Calculated properties

r2SCAN+rVV10 with HSE06 band edges predicts that Br vacancy in K2SeBr6 (P4/mnc) (site 8h at 0.21 0.3 0) has a unpaired electrons (charge +1) of 0.00, a unpaired electrons (charge 0) of 1 and a unpaired electrons (charge -1) of 0.00.
r2SCAN with HSE06 band edges predicts that a Ba-on-Y antisite in tetragonal double perovskite Ba2YTaO6 (remark: further charges may be stable) has a unpaired electrons (charge +1) of 0.00, a unpaired electrons (charge 0) of 1 and a unpaired electrons (charge -1) of 0.00.
r2SCAN with HSE06 band edges predicts that C on O's site in Y6TeO12 (R-3) (site 18f at 0.04 0.18 0.89) has a unpaired electrons (charge +4) of 0.00, a unpaired electrons (charge +3) of 1, a unpaired electrons (charge +2) of 0.00, a unpaired electrons (charge +1) of 1 and a unpaired electrons (charge 0) of 0.00.
r2SCAN+rVV10 with HSE06 band edges predicts that B on Se's site in 2H-WSe2 (P63/mmc) has a unpaired electrons (charge 0) of 1 and a unpaired electrons (charge -1) of 0.00.
r2SCAN+rVV10 with HSE06 band edges gives an Al-for-Mg substitution in Mg4TeSe3 (R3m) (Wyckoff position 3a (0, 0, 0)) (remark: further charges may be stable) a unpaired electrons (charge +1) of 0.00 and a unpaired electrons (charge 0) of 1.
r2SCAN with HSE06 band edges predicts that a Mg-for-In substitution in ZnInAlO4 (Cmcm) (remark: further charges may be stable) has a unpaired electrons (charge 0) of 1 and a unpaired electrons (charge -1) of 0.00.
r2SCAN+rVV10 with HSE06 band edges predicts that an In-for-Sn substitution in α-SnS (Pnma) has a unpaired electrons (charge +1) of 0.00, a unpaired electrons (charge 0) of 1 and a unpaired electrons (charge -1) of 0.00.
r2SCAN with HSE06 band edges predicts that a Li-for-C substitution in 4H-SiC (Wyckoff position 2a (0, 0, 0.19)) (remark: further charges may be stable) has a unpaired electrons (charge +3) of 0.00, a unpaired electrons (charge +2) of 1, a unpaired electrons (charge +1) of 0.00, a unpaired electrons (charge 0) of 1 and a unpaired electrons (charge -1) of 0.00.
r2SCAN+rVV10 with HSE06 band edges gives an In-for-Zn substitution in ZnTe (F-43m) a unpaired electrons (charge +1) of 0.00, a unpaired electrons (charge 0) of 1 and a unpaired electrons (charge -1) of 0.00.
r2SCAN with HSE06 band edges predicts that a Mg-for-Al substitution in zincblende AlP (remark: further charges may be stable) has a unpaired electrons (charge 0) of 1 and a unpaired electrons (charge -1) of 0.00.
r2SCAN with HSE06 band edges gives a Mg monovacancy in CaMg2N2 (P-3m1) a unpaired electrons (charge -1) of 1 and a unpaired electrons (charge -2) of 0.00.
r2SCAN with HSE06 band edges predicts that interstitial Bi in Bi2(SeO3)3 (P21/c) (remark: further charges may be stable) has a unpaired electrons (charge +3) of 0.00, a unpaired electrons (charge +1) of 0.00, a unpaired electrons (charge -1) of 0.00, a unpaired electrons (charge -2) of 1 and a unpaired electrons (charge -3) of 0.00.
r2SCAN with HSE06 band edges predicts that a F-for-O substitution in orthorhombic BaTiO3 (atomic position 4e: 0.5, 0.24, 0.27) (remark: further charges may be stable; By its imaginary polar vibration the perfect crystal would distort at 0 K, and these numbers are for the undistorted form) has a unpaired electrons (charge +1) of 0.00 and a unpaired electrons (charge 0) of 1.
r2SCAN+rVV10 with HSE06 band edges predicts that interstitial Pd in PdGeS3 (C2/m) (remark: further charges may be stable) has a unpaired electrons (charge +2) of 0.00, a unpaired electrons (charge +1) of 1 and a unpaired electrons (charge 0) of 0.00.
r2SCAN+rVV10 with HSE06 band edges gives a P-for-S substitution in KNdS2 (R-3m) (remark: further charges may be stable) a unpaired electrons (charge +3) of 0.00, a unpaired electrons (charge 0) of 1 and a unpaired electrons (charge -1) of 0.00.
r2SCAN with HSE06 band edges gives a La-on-Ca antisite in Ca2LaNbO6 (R3) (Wyckoff position 3a (0, 0, 0)) a unpaired electrons (charge +1) of 0.00 and a unpaired electrons (charge 0) of 1.